* intermetallic MgAu<sub>4</sub>CuAl<sub>2</sub>(10-10) in #166, 6.4 Å thick layer: DFT-PBEsol (remark: doubtful: the cells may differ in a second way, such as a distortion that only some of them made, so their differences needn't come from the stated change) D(E) averaged from about 0.2 eV below to about 0.2 eV above E<sub>F</sub> 0.360 states/eV per atom
* intermetallic Ti<sub>4</sub>Ir<sub>3</sub>, film with its surfaces parallel to the (10-10) planes, about 13 Å thick, with hafnium in place of the outermost titanium: DFT (r2SCAN) (remark: doubtful: the average over energy may be far from the value at the Fermi level itself, and can even change the other way) D(E) averaged from about 0.2 eV below to about 0.2 eV above E<sub>F</sub> 0.702 states/eV per atom
* intermetallic Ta<sub>3</sub>Ni in #223, point defect Hf<sub>Ta</sub>, 1 out of 24: PET-OMAD-S (machine-learned potential) substitutional energy 0.1 eV
* Fe3GaSi2 in P6/mmm, neutral C interstitial, 36-atom cell: DFT (r2SCAN) D(E) averaged from about 0.4 eV below to about 0.4 eV above E<sub>F</sub> 0.437 states/eV per atom, spin polarization P close to the Fermi level -24.19 %, largest on-site spin moment 2.067 μB
* intermetallic Y<sub>3</sub>ScAg<sub>2</sub>(110) in #123, 7.5 Å thick layer: DFT-PBEsol electron work function 3.2 eV
* ordered AgIn<sub>0.5</sub>Al<sub>0.5</sub>Te<sub>2</sub> in #82: LC-ωPBE calculated widest DOS gap near the Fermi level E<sub>F</sub> 6.426 eV, calculated energy separation between the highest filled and lowest empty states 6.426 eV
* Pd5PtSn8 in P2/m: DFT (r2SCAN) D(E) averaged from about 0.4 eV below to about 0.4 eV above E<sub>F</sub> 0.332 states/eV per atom
* L12 InPt<sub>3</sub>(311) in #221, 3.6 Å thick layer: r2SCAN+SOC (remark: doubtful: it includes the strain energy of another functional's geometry) surface energy 1.6 J m⁻²
* MgHgI2 in R-3m, (11-20) surface, 10.2 Å film: AM05 (remark: doubtful: it includes the strain energy of another functional's geometry) surface energy 0.1 J m⁻²
* manganese zinc fluoride (MnZnF<sub>4</sub>) in #14: DFT-PBEsol (remark: not the ground state) K<sub>0</sub> 103 GPa
* intermetallic Ta<sub>3</sub>W<sub>4</sub>Mo<sub>2</sub> in #164: EAM (force field) (remark: without LO-TO splitting) highest optical phonon frequency at Γ 210 cm⁻¹
* hafnium titanium germanide (Hf<sub>2</sub>TiGe<sub>2</sub>) in #127, point defect N<sub>i</sub><sup>0</sup>, 30-atom supercell: hybrid DFT (HSE06) D(E) averaged from about 0.4 eV below to about 0.4 eV above E<sub>F</sub> 0.449 states/eV per atom
* Mg4Sc5Au in P4/mmm: optB88-vdW D(E) averaged from about 0.4 eV below to about 0.4 eV above E<sub>F</sub> 1.088 states/eV per atom
* V2Pd3 in I4/mmm, Co substituting for Pd (next to 4 Pd and 8 V), 1 in 15: DFT (r2SCAN) substitutional energy 0.5 eV
* intermetallic CoNi<sub>4</sub>Cu<sub>3</sub> in #10, point defect Vac<sub>Ni</sub><sup>0</sup> (next to 4 Co, 2 Cu and 6 Ni), 32-atom supercell: hybrid DFT (HSE06) (remark: doubtful: the cells may be in different spin or electronic states, so their differences needn't come from the stated change) spin polarization P close to the Fermi level -14.21 %, net spin magnetization integrated over the cell 19.64 μB
* intermetallic RhNi<sub>3</sub> in #221: DFT-PBEsol net magnetization 0.6 μB per atom
* ordered Ga<sub>0.5</sub>Al<sub>0.5</sub>Te<sub>0.25</sub>Se<sub>0.25</sub>S<sub>0.5</sub> in #6: PET-OMat-S+D3(BJ) (machine-learned potential) GaAlTeS–GaAlSeS mixing energy (P3m1 endmembers as reference) 1.718 meV atom⁻¹
* intermetallic Ca<sub>3</sub>Pd<sub>2</sub>Ag in #123, point defect Vac<sub>Ag</sub><sup>0</sup>, vs. pure elements, 24 atoms/cell: mBEEF (remark: doubtful: it includes the strain energy of another functional's geometry) E<sub>f</sub> 0.7 eV
* strontium ruthenium nickel silicide (Sr<sub>2</sub>RuNiSi<sub>2</sub>) in #115: HSE12s D(E) averaged from about 0.4 eV below to about 0.4 eV above E<sub>F</sub> 0.416 states/eV per atom
* manganese aluminum silicide (Mn<sub>3</sub>Al<sub>9</sub>Si) in #194, point defect Cr<sub>Mn</sub>, 1 out of 6: PBEsol+DMFT largest screened d-shell local moment in the paramagnetic phase 0.966 μB, max. instantaneous d moment 2.097 μB
* NbAsSe5, Ti substituting for Nb in a sheet, 1 in 4: TM (remark: doubtful) electron work function 4.7 eV
* intermetallic La<sub>3</sub>Pt<sub>2</sub>NiSn<sub>3</sub>, film with its surfaces parallel to the (10-10) planes, thickness ≈ 13 Å, indices referred to the ordered cell, Y substituted for the outermost La: DFT-PBEsol D(E) averaged from about 0.2 eV below to about 0.2 eV above E<sub>F</sub> 0.534 states/eV per atom
* Sn3Ge3Si10 in Cm, neutral Sn vacancy (next to 3 Ge and 1 Sn), 32-atom cell, from the pure elements: DFT-PBEsol E<sub>f</sub> 1.9 eV
* CsCl-type InPd: BEEF-vdW D(E) averaged from about 0.4 eV below to about 0.4 eV above E<sub>F</sub> 0.391 states/eV per atom